Computed values

Crystal; Case; Functional; Remark; Transition-state energy referenced to the vapour-phase reactant [eV]
*NH₃ → *NH₂ + *H on CH₂CHCH₂*-precovered Mo(110), 2.7 CH₂CHCH₂* nm⁻²; 1.12 nm² cell; r2SCAN+rVV10//rev-vdW-DF2; "the same calculation in rev-vdW-DF2 missed its lab check on clean surfaces' barriers; the barrier may be too high, as the path starts above the reactants' lowest state; any barrier to entering the layer is left out"; -0.08
the reaction NH3* → NH2* + H* on Ru(0001) precovered with 2.0 tmm per nm²; 1.02 nm² cell, tmm: trimethylenemethane; r2SCAN+rVV10//rev-vdW-DF2; "the same calculation in rev-vdW-DF2 missed its lab check on clean surfaces' barriers; any barrier to entering the layer is left out"; 0.15
*RhCl(CO)₂ → *Rh(CO)₂ + *Cl on CO*-precovered Rh(111), 7.9 CO* nm⁻²; 1.01 nm² cell; r2SCAN+rVV10//rev-vdW-DF2; "the same calculation in rev-vdW-DF2 missed its lab check on clean surfaces' barriers; the barrier may be too high, as the path starts above the reactants' lowest state; the layer rearranges into a higher form than its reference, and a lower one may exist; any barrier to entering the layer is left out; the slab's lower magnetic state isn't used"; -2.31